O$_{8}$SiZr$_{3}$ [Cmmm], substitutional Bi impurity at the Zr site (site 2 of 2), 1-in-6 replacement; optB88-vdW (remark: doubtful); total magnetization of the cell 0.333 μ_B; largest local magnetic moment (spin contribution) 0.064 μ_B
Al$_{3}$Ga$_{4}$Sb$_{7}$ [R3m], neutral Sb on the Ga site (site 4 of 4), 42 atoms per supercell; DFT (r2SCAN) (remark: doubtful); total magnetization of the cell 0.222 μ_B; largest local magnetic moment (spin contribution) 0.023 μ_B
CrF3 [R-3c], Zn substituting for Cr, 25% Zn; DFT (PBEsol); total magnetization of the cell 8 μ_B; largest local magnetic moment (spin contribution) 2.632 μ_B
CO$_{4}$Si [I4$_{1}$md], substitutional As impurity at the O site (1-fold site), 1-in-16 replacement; revTPSS; total magnetization of the cell 1 μ_B; largest local magnetic moment (spin contribution) 0.274 μ_B
ClNaO$_{3}$ [P$\bar{1}$], substitutional Se impurity at the Cl site, 1-in-6 replacement; DFT (PBEsol); total magnetization of the cell 1 μ_B; largest local magnetic moment (spin contribution) 0.221 μ_B
AsIn$_{3}$P$_{2}$ [I$\bar{4}$m2], neutral As-site vacancy, 30 atoms per supercell; DFT (PBEsol) (remark: doubtful: the moment doesn't fit the electron count, so bands are partly filled on this k-mesh); total magnetization of the cell 0.731 μ_B; largest local magnetic moment (spin contribution) 0.042 μ_B
HfO$_{8}$Sn$_{3}$ [Pmmm], substitutional vanadium impurity at the Sn site (site 2 of 3), 1-in-6 replacement; DFT (PBEsol); total magnetization of the cell 1 μ_B; largest local magnetic moment (spin contribution) 0.947 μ_B
KLaMoO₄ [P4/nmm], Bi incorporated on the Mo sublattice, 1 out of 4; hybrid DFT (HSE06); total magnetization of the cell 3.889 μ_B; largest local magnetic moment (spin contribution) 0.640 μ_B
Cl$_{2}$CrH$_{12}$IN$_{4}$ [C2/m], neutral I on the Cl site, 40 atoms per supercell; DFT (PBEsol); total magnetization of the cell 6 μ_B; largest local magnetic moment (spin contribution) 2.857 μ_B
ordered Ge$_{0.5}$Si$_{2.5}$N$_{4}$ [Pm], neutral Si-site vacancy (site 3 of 5), 28 atoms per supercell; DFT (PBEsol) (remark: doubtful: the moment doesn't fit the electron count, so bands are partly filled on this k-mesh); total magnetization of the cell 2.53 μ_B; largest local magnetic moment (spin contribution) 0.626 μ_B
Li$_{2}$OSeZn [P4/mmm], substitutional Mn impurity at the Li site, 1-in-16 replacement; DFT (r2SCAN) (remark: doubtful: the moment doesn't fit the electron count, so bands are partly filled on this k-mesh); total magnetization of the cell 5.024 μ_B; largest local magnetic moment (spin contribution) 3.901 μ_B
W2Mo2S7Te [P3m1], neutral Mo vacancy (next to 3 S and 3 Te), 36-atom cell; DFT (PBE); total magnetization of the cell 0.080 μ_B; largest local magnetic moment (spin contribution) 0.019 μ_B
Be$_{3}$MgO$_{4}$ [I$\bar{4}$2m], substitutional Cu impurity at the Mg site, 1-in-8 replacement; DFT (r2SCAN); total magnetization of the cell 1 μ_B; largest local magnetic moment (spin contribution) 0.654 μ_B
O$_{9}$Pb$_{3}$Ti$_{2}$Zr [P4mm], neutral Ti-site vacancy (site 2 of 2), 30 atoms per supercell; DFT (PBE) (remark: doubtful: the moment doesn't fit the electron count, so bands are partly filled on this k-mesh); total magnetization of the cell 1.107 μ_B; largest local magnetic moment (spin contribution) 0.576 μ_B
ordered In$_{0.25}$Ga$_{0.75}$Se$_{0.5}$S$_{0.5}$ [P3m1], substitutional Si impurity at the Ga site (next to 1 In and 3 Se), 1-in-12 replacement; PBE+D3(BJ) (remark: doubtful: the moment doesn't fit the electron count, so bands are partly filled on this k-mesh); total magnetization of the cell 0.777 μ_B; largest local magnetic moment (spin contribution) 0.059 μ_B
Al$_{6}$AsSb$_{5}$ [Pm], neutral Sb-site vacancy (site 4 of 5), 24 atoms per supercell; DFT (PBEsol) (remark: doubtful); total magnetization of the cell 0.256 μ_B; largest local magnetic moment (spin contribution) 0.017 μ_B